Simulation summary

| compound | case | theory | formed B-Ge bond length in the final state (FS) [Å] |
|---|---|---|---|
| H/Si(001)-(2×1), H-covered everywhere but the reaction site | reaction B2H6(g) → BH3* + BH3(g) (dissociative adsorption) at the two atoms of one dimer (bare Ge and bare Ge), surface cell area 2.36 nm² | r2SCAN+rVV10 | 2.12 |